Relaxed structures from a DFT study of dicobalt hexacarbonyl tert-butylacetylene adsorbed on chlorinated monoclinic HfO2(-111), with 2.3 terminal Cl and 6.9 bridging Cl per nm²

They can include metastable forms and reference structures, such as a clean host or a free molecule. Learned potentials proposed many of the starting structures, and made any amorphous part.

A slab (C12Cl24Co2H10Hf36O66), relaxed in r2SCAN+rVV10 with the first 42 atoms held:
150
Lattice="11.8704 0 0 -4.9449 11.0328 0 0 0 35" pbc="T T F"
Cl 4.511 2.11 5
Cl -1.092 5.788 5.001
Cl 5.171 9.465 5
Cl -0.351 2.509 5.469
Cl 5.913 6.187 5.468
Cl 0.31 9.863 5.469
Cl 7.944 3.608 5.684
Cl 2.34 7.286 5.684
Cl -3.265 10.963 5.684
Cl 7.888 0.628 5.99
Cl 2.283 4.305 5.99
Cl -3.322 7.982 5.99
O 10.39 0.469 7.192
Hf 9.594 2.335 7.177
O 4.785 4.146 7.191
Hf 3.989 6.012 7.177
O -0.821 7.824 7.192
Hf -1.616 9.69 7.177
Hf 3.752 2.41 7.281
Hf -1.853 6.087 7.281
Hf 4.412 9.765 7.281
O 4.139 0.48 7.472
O -1.466 4.158 7.473
O 4.799 7.835 7.473
Hf 6.124 0.074 7.667
Hf 0.519 3.752 7.667
Hf 6.784 7.429 7.666
O 1.78 2.051 7.759
O 8.045 5.729 7.76
O 2.44 9.406 7.759
Hf 0.452 0.42 7.875
Hf 6.717 4.098 7.874
Hf 1.112 7.775 7.874
O 5.896 2.092 8.122
O 0.29 5.77 8.122
O 6.556 9.447 8.122
O -0.585 2.196 8.509
O 5.681 5.873 8.509
O 0.076 9.551 8.509
O 8.383 2.891 8.671
O 2.777 6.569 8.671
O -2.828 10.246 8.671
O 3.759 2.922 9.389
O -1.846 6.597 9.388
O 4.42 10.275 9.388
O 6.624 0.19 9.747
O 1.018 3.868 9.747
O 7.284 7.545 9.747
O 0.229 0.289 9.985
O 6.494 3.966 9.986
O 0.89 7.644 9.986
Hf 5.437 2.033 10.284
Hf -0.167 5.71 10.284
Hf 6.1 9.386 10.282
O 4.193 0.409 10.45
O -1.414 4.086 10.453
O 4.852 7.765 10.453
Hf -0.274 2.315 10.622
Hf 5.992 5.993 10.623
Hf 0.388 9.669 10.623
Hf 8.527 3.476 10.668
Hf 2.922 7.154 10.669
Hf -2.682 10.832 10.666
O 9.671 1.69 10.829
O 4.067 5.369 10.827
O -1.538 9.046 10.826
Hf 8.426 0.061 10.98
Hf 2.824 3.741 10.982
Hf -2.781 7.417 10.98
O 1.755 1.82 11.293
O 8.02 5.495 11.295
O 2.416 9.174 11.297
O 7.236 1.906 11.518
O 1.633 5.585 11.519
O -3.971 9.264 11.515
O 4.495 2.843 11.885
O -1.107 6.523 11.882
O 5.159 10.2 11.882
O -0.124 2.901 12.641
O 6.143 6.582 12.642
O 0.542 10.262 12.642
O -2.363 10.941 12.748
O 8.843 3.579 12.752
O 3.237 7.261 12.752
O 7.978 0 13.144
O 2.368 3.677 13.146
O -3.236 7.356 13.141
Hf 1.552 1.677 13.406
Hf 7.811 5.354 13.412
Hf 2.207 9.03 13.416
O 0.211 0.059 13.508
O 6.474 3.734 13.509
O 0.869 7.412 13.508
Hf 7.731 2.02 13.574
Hf 2.126 5.698 13.578
Hf -3.473 9.375 13.572
O 9.717 1.62 13.82
O 4.112 5.299 13.802
O -1.486 8.976 13.796
Hf 4.5 3.368 13.993
Hf -1.106 7.045 13.988
Hf 5.163 10.721 13.976
O 3.464 1.627 14.12
Hf -1.353 3.444 14.135
O -2.14 5.303 14.099
Hf 4.912 7.118 14.139
O 4.127 8.982 14.109
Hf -0.688 10.798 14.138
Cl 5.985 1.474 15.273
Cl 0.372 5.156 15.275
Cl 6.645 8.825 15.266
Cl 0.327 2.179 15.602
Cl 6.579 5.845 15.605
Cl 0.967 9.522 15.611
Cl 8.599 3.264 15.819
Cl 2.985 6.941 15.809
Cl -2.619 10.597 15.796
Cl 3.754 3.685 16.276
Cl -1.886 7.335 16.263
Cl 4.431 11.005 16.282
H 0.181 0.166 17.45
O 4.29 0.915 18.144
H 9.814 1.799 18.449
C 0.464 0.227 18.488
O 1.078 3.933 18.565
O 6.417 7.864 18.585
C 3.286 1.068 18.671
C 1.328 2.886 18.95
C 7.055 8.675 19.083
O -1.175 8.948 19.067
H 4.469 10.403 19.185
C -2.226 9.329 19.303
Co 1.727 1.276 19.513
C 9.92 2.067 19.501
H -1.312 2.948 19.579
C -0.073 0.489 19.688
Co -3.831 9.949 19.764
H 8.934 2.331 19.891
C 4.588 10.731 20.219
C 10.495 0.894 20.312
H 3.608 11.022 20.603
H 4.953 9.891 20.813
C 2.136 1.559 21.224
C -3.895 9.669 21.525
C 10.662 1.314 21.77
H -0.553 2.183 21.853
H 9.692 1.581 22.193
O 2.386 1.71 22.329
H 11.082 0.508 22.374
O -3.961 9.467 22.648

A slab (C12Cl24Co2H10Hf36O66), relaxed in r2SCAN+rVV10 with the first 42 atoms held:
150
Lattice="11.8704 0 0 -4.9449 11.0328 0 0 0 35" pbc="T T F"
Cl 4.511 2.11 5
Cl -1.092 5.788 5.001
Cl 5.171 9.465 5
Cl -0.351 2.509 5.469
Cl 5.913 6.187 5.468
Cl 0.31 9.863 5.469
Cl 7.944 3.608 5.684
Cl 2.34 7.286 5.684
Cl -3.265 10.963 5.684
Cl 7.888 0.628 5.99
Cl 2.283 4.305 5.99
Cl -3.322 7.982 5.99
O 10.39 0.469 7.192
Hf 9.594 2.335 7.177
O 4.785 4.146 7.191
Hf 3.989 6.012 7.177
O -0.821 7.824 7.192
Hf -1.616 9.69 7.177
Hf 3.752 2.41 7.281
Hf -1.853 6.087 7.281
Hf 4.412 9.765 7.281
O 4.139 0.48 7.472
O -1.466 4.158 7.473
O 4.799 7.835 7.473
Hf 6.124 0.074 7.667
Hf 0.519 3.752 7.667
Hf 6.784 7.429 7.666
O 1.78 2.051 7.759
O 8.045 5.729 7.76
O 2.44 9.406 7.759
Hf 0.452 0.42 7.875
Hf 6.717 4.098 7.874
Hf 1.112 7.775 7.874
O 5.896 2.092 8.122
O 0.29 5.77 8.122
O 6.556 9.447 8.122
O -0.585 2.196 8.509
O 5.681 5.873 8.509
O 0.076 9.551 8.509
O 8.383 2.891 8.671
O 2.777 6.569 8.671
O -2.828 10.246 8.671
O 3.76 2.922 9.388
O -1.846 6.599 9.388
O 4.419 10.276 9.389
O 6.624 0.19 9.748
O 1.018 3.868 9.747
O 7.284 7.545 9.748
O 0.229 0.289 9.986
O 6.494 3.966 9.986
O 0.889 7.644 9.986
Hf 5.439 2.031 10.283
Hf -0.168 5.71 10.284
Hf 6.098 9.387 10.284
O 4.192 0.409 10.45
O -1.414 4.087 10.451
O 4.852 7.764 10.451
Hf -0.274 2.315 10.621
Hf 5.992 5.993 10.623
Hf 0.388 9.67 10.623
Hf 8.526 3.477 10.667
Hf 2.922 7.155 10.668
Hf -2.682 10.831 10.666
O 9.671 1.691 10.828
O 4.067 5.369 10.829
O -1.538 9.046 10.828
Hf 8.429 0.061 10.983
Hf 2.823 3.74 10.979
Hf -2.782 7.417 10.981
O 1.755 1.82 11.293
O 8.019 5.498 11.296
O 2.415 9.175 11.297
O 7.238 1.908 11.518
O 1.633 5.586 11.515
O -3.972 9.264 11.517
O 4.496 2.842 11.883
O -1.11 6.519 11.883
O 5.157 10.198 11.884
O -0.122 2.906 12.64
O 6.14 6.582 12.645
O 0.537 10.262 12.642
O -2.365 10.943 12.75
O 8.844 3.587 12.751
O 3.239 7.262 12.751
O 7.975 -0.001 13.148
O 2.369 3.678 13.145
O -3.236 7.357 13.145
Hf 1.549 1.677 13.406
Hf 7.81 5.357 13.414
Hf 2.207 9.032 13.416
O 0.208 0.058 13.506
O 6.474 3.735 13.505
O 0.866 7.412 13.506
Hf 7.732 2.02 13.574
Hf 2.126 5.701 13.571
Hf -3.479 9.379 13.572
O 9.717 1.621 13.802
O 4.111 5.298 13.808
O -1.494 8.98 13.803
Hf 4.502 3.368 13.983
Hf -1.107 7.05 13.989
Hf 5.16 10.723 13.992
O 3.462 1.63 14.118
Hf -1.359 3.445 14.13
O -2.145 5.309 14.118
Hf 4.911 7.118 14.143
O 4.124 8.982 14.116
Hf -0.691 10.799 14.139
Cl 5.984 1.47 15.268
Cl 0.373 5.143 15.264
Cl 6.647 8.823 15.269
Cl 0.301 2.154 15.599
Cl 6.581 5.844 15.61
Cl 0.974 9.524 15.604
Cl 8.591 3.252 15.807
Cl 2.974 6.933 15.805
Cl -2.618 10.615 15.814
Cl 3.796 3.67 16.286
Cl -1.817 7.36 16.281
Cl 4.444 11.021 16.287
H 1.332 3.808 17.498
H 1.015 0.926 18.36
H 10.541 2.048 18.362
O 9.342 4.988 18.549
O 0.968 7.727 18.51
C 1.146 3.919 18.552
C -1.467 5.046 18.973
O 3.986 6.432 19.01
C 0.638 6.734 18.969
C 0.928 0.825 19.444
C 10.531 1.875 19.44
C 3.354 5.575 19.427
O 4.32 2.137 19.483
H 10.12 0.879 19.616
C 0.691 3.267 19.631
C 3.539 2.943 19.703
Co 0.143 5.16 19.652
H -4.486 10.895 19.663
H 1.93 0.817 19.874
H 9.867 2.604 19.905
C 0.075 1.959 20.035
Co 2.374 4.209 20.024
C -0.291 5.442 21.355
C 0.001 1.817 21.553
H 11.381 0.877 21.818
C 2.419 4.255 21.807
H 0.998 1.816 21.995
H -0.571 2.635 21.996
O -0.572 5.615 22.449
O 2.447 4.28 22.948
